Computed values

Sb4O5F2 in P21/c; r2SCAN+rVV10; C44 37.4 GPa; C55 24.0 GPa; C66 1.9 GPa; C15 2.3 GPa; C25 3.8 GPa; C35 -6.6 GPa
monoclinic Y₅TaN₆ in C2/m; r2SCAN; reflectance at a wavelength of 450 nm 19 %; reflectance at a wavelength of 550 nm 5 %; reflectance at a wavelength of 633 nm 20 %; reflectance at a wavelength of 650 nm 31 %
hexagonal Np(BF₄)₃ in P6₃/m; r2SCAN; atomic volume 13.0 A^3/atom
monoclinic Li₃TaO₄ in C2/m; r2SCAN; density 5.92 g/cc